DFT results

Crystal & Space group & Functional & Computed minimum direct band gap [eV] & Computed E$_{g}$^SOC [eV] & Computed spin-orbit-corrected direct band-gap energy [eV] \\
\hline
Cd$_{2}$BiAg$_{3}$O$_{6}$ & C2/m & HSE & 0.82 & 0.76 & 0.83 \\